[an independent-particle absorption spectrum (r2SCAN, shifted to HSE06's gap)] trigonal As1 Ga1 H1 I1 (space group P3m1, trigonal): computed height of the onset of absorption above the band gap = 0.04 eV, birefringence at 589 nm = 0.244, refractive index at 589 nm = 2.67
[r²SCAN] monoclinic C3 Ca7 F8 N6 (space group C2/m, monoclinic), gap: own, wavelength: 589, thickness: 500: computed height of the onset of absorption above the band gap = 0.74 eV, computed Kane energy of the transition across the least direct gap = 0.17 eV, refractive index at 589 nm = 1.69, birefringence at 589 nm = 0.342
[an independent-particle absorption spectrum (r2SCAN+U, shifted to G0W0's gap)] triclinic Fe2 O7 Pt2 (space group P1̄, triclinic), gap: G0W0, wavelength: 589, thickness: 500: computed height of the onset of absorption above the band gap = 0.27 eV, refractive index at 589 nm = 3.02, birefringence at 589 nm = 0.167
[an independent-particle absorption spectrum (r2SCAN+rVV10, shifted to HSE06's gap)] NaDyS2 (space group R-3m) (remark: 4f levels left out): computed height of the onset of absorption above the band gap = 0.90 eV, birefringence at 589 nm = 0.138, refractive index at 589 nm = 2.33